Simulation summary

r²SCAN+U gives CuNi₃O₄ (C2/m, No. 12) a density of 6.76 g/cm³ and an energy above competing phases of 26 meV/atom.

r2SCAN gives Si₂B₂O₇ (C2, No. 5) (spin polarisation off) a density of 3.72 g/cm³ and a cohesive energy of 6.28 eV/atom.

r²SCAN+rVV10 gives CuSeO3 (P-1) a density of 4.87 g/cm³ and a cohesive energy of 3.88 eV/atom.

r²SCAN+U+rVV10 predicts that CoSnF7 (P21/c) has a density of 4.63 g/cm³ and an energy above competing phases of 3 meV/atom.

r²SCAN+rVV10 predicts that CuAs₃ (I-42d, No. 122) has a density of 5.60 g/cm³, a cohesive energy of 3.28 eV/atom and a states at Fermi level of 0.066 per eV per atom.

r²SCAN+U+rVV10 gives CrRuSbO7 (Cmcm) a density of 5.28 g/cm³ and an energy above competing phases of 206 meV/atom.

r²SCAN+rVV10 predicts that NbCO₄ (Cmm2, No. 35) has a density of 2.94 g/cm³, an energy above competing phases of 160 meV/atom and a cohesive energy of 6.38 eV/atom.

r²SCAN+U+rVV10 gives Ta₂VO₇ (P2₁/c, No. 14) a density of 7.78 g/cm³ and an energy above competing phases of 20 meV/atom.

r²SCAN+rVV10 gives Ga₂RuOS₂ (P2₁/c, No. 14) a density of 5.23 g/cm³, an energy above competing phases of 276 meV/atom, a cohesive energy of 4.44 eV/atom and a states at Fermi level of 0.23 per eV per atom.

r2SCAN gives Y2Fe2CoIr (C2/m) a density of 8.90 g/cm³, an energy above competing phases of 115 meV/atom, a cohesive energy of 5.25 eV/atom and a states at Fermi level of 0.49 per eV per atom.

r²SCAN+rVV10 gives V₃As₇ (P-3m1, No. 164) a density of 6.32 g/cm³, a cohesive energy of 3.83 eV/atom and a states at Fermi level of 0.42 per eV per atom.

r²SCAN+rVV10 gives TaTe₂ (C2/m, No. 12) (spin polarisation off) a density of 9.09 g/cm³, a cohesive energy of 4.86 eV/atom and a states at Fermi level of 0.45 per eV per atom. Measurements on TaTe2 (monoclinic, C2/m) find a density of 9.4 g/cm³ (298 K).

r2SCAN predicts that HfBe₂B₁₀ (Cmce, No. 64) has a density of 4.69 g/cm³, an energy above competing phases of 339 meV/atom, a cohesive energy of 5.82 eV/atom and a states at Fermi level of 0.19 per eV per atom.

r2SCAN predicts that Sc₄Ni₂In₃Si (Pmm2, No. 25) has a density of 5.89 g/cm³, an energy above competing phases of 90 meV/atom, a cohesive energy of 4.31 eV/atom and a states at Fermi level of 0.47 per eV per atom.

r2SCAN gives NiSiN2 (Pna21) a density of 4.75 g/cm³ and a cohesive energy of 5.36 eV/atom.

r²SCAN+U gives Ti₂NbO₅ (C2, No. 5) a density of 5.11 g/cm³ and an energy above competing phases of 35 meV/atom.